First-principles data

Ti3Ru4Ir2Al3 (P-3m1), on the lattice of Ti3Ru4Ni2Al3; r²SCAN (remark: doubtful: the average over energy may be far from the value at the Fermi level itself, and can even change the other way); N(E) within ~0.4 eV of EF 0.462 states/eV per atom